Calculated properties

| Formula | Symmetry | Method | Remark | Result | experiment |
|---|---|---|---|---|---|
| Na2TiTeO6 | Fm-3m | DFT-PBEsol | - | shear modulus (Hill average) 109.8 GPa; Young's modulus (Hill average) 272.1 GPa; elastic constant C11 368.3 GPa; elastic constant C12 75.97 GPa; elastic constant C44 90.61 GPa | - |
| indium arsenide | P42/mnm | DFT (r2SCAN) | - | shear modulus (Hill average) 10.43 GPa; Young's modulus (Hill average) 29.37 GPa; elastic constant C11 57.58 GPa; elastic constant C12 56.74 GPa; elastic constant C13 36.43 GPa | InAs (F-43m): shear modulus = 28 GPa, Young's modulus = 74 GPa |
| SnGeSi2O8 | Cmm2 | PET-OMAD-S (machine-learned potential) | - | shear modulus (Hill average) 142.7 GPa; Young's modulus (Hill average) 357.3 GPa; Poisson's ratio (Hill average) 0.252; longitudinal speed of sound in a polycrystal 8.757 km/s; transverse speed of sound in a polycrystal 5.042 km/s; elastic Debye temperature 793.8 K | - |
| TaCo3S4 | P-43m | MACE-MPA-0 (machine-learned potential) | not the ground state | shear modulus (Hill average) 31.51 GPa; Young's modulus (Hill average) 81.29 GPa; elastic constant C11 124.6 GPa; elastic constant C12 34.45 GPa; elastic constant C44 24.71 GPa; Poisson's ratio (Hill average) 0.290 | - |